r2SCAN+rVV10//rev-vdW-DF2 predicts that the reaction MoO2Br2* → MoO2Br* + Br* on Mo(110) precovered with 10.7 NH per nm² (1.12 nm² cell) (remark: the same calculation in rev-vdW-DF2 missed its lab check on clean surfaces' barriers; the barrier may be far too high, as the path may not begin at the reactant's lowest pose; the saddle has no imaginary mode on a rigid slab; the layer rearranges into a higher form than its reference, and a lower one may exist) has an apparent activation energy relative to the gas-phase reactant of -2.40 eV and an ETS(covered) − ETS(clean), both relative to the gas phase of 3.34 eV. ωB97M-V//r2SCAN+rVV10 gives the reaction AlMe2(OiPr) → AlC4H10O* + CH3* (AlMe2(OiPr) = isopropoxodimethylaluminium) on amorphous SiO2 with 4.1 OH per nm² (1.45 nm² cell) (remark: r2SCAN+rVV10 missed its lab check on barriers; one patch of a glass that a learned potential made; the slab has a lower form) an apparent barrier (transition state vs. separated reactants) of 1.81 eV.